DFT results

CoCp2 adsorbed on fluorinated α-Al2O3(0001), with 15.3 bridging F per nm² (adsorbed without dissociation, 0.73/nm²) was studied in HSE06-D3//r2SCAN+rVV10 (remark: not checked against measurements), where its adsorption energy E_ads (negative = exothermic) equals -0.50 eV.
Within RPBE-D3//r2SCAN+rVV10, Si(OEt)4 adsorbed on hydroxylated monoclinic HfO2(-111), with 2.3 terminal OH, 2.3 bridging OH and 2.3 H2O per nm² (adsorbed without dissociation, 0.76/nm²) (remark: not checked against measurements) is found to have an adsorption energy E_ads (negative = exothermic) of -1.15 eV.